| formula | symmetry | functional | shear modulus [GPa] | Young's modulus [GPa] |
|---|---|---|---|---|
| tetragonal AgAlSnSe4 | I-4 | r²SCAN | 15 | 40 |
| tetragonal BaAu4Ga4 | I4/m | r²SCAN | 26 | 69 |
| monoclinic Ba5Sb2O2 | Cc | r2SCAN+rVV10 | 15 | 39 |
| Zr6Ru7Al16 | Fm-3m | r²SCAN | 77 | 198 |
| monoclinic Co3Ir5 | C2/c | r²SCAN | 137 | 356 |
| tetragonal Ta3Ga2 | P4/mbm | r²SCAN | 120 | 301 |
| rhombohedral SrNi4O8 | R-3m | r²SCAN | 51 | 132 |
| NiMnO2(OH) | Cmc21 | r²SCAN | 69 | 180 |
| rhombohedral ZnScGaO4 | R3m | r²SCAN | 69 | 184 |
| Ca3AlAs3 | Pnma | r²SCAN | 33 | 81 |
| rhombohedral La4Ti3O12 | R-3 | GGA-PBEsol | 77 | 201 |
| Ca2AlTaO6 | P21/c | r²SCAN | 113 | 283 |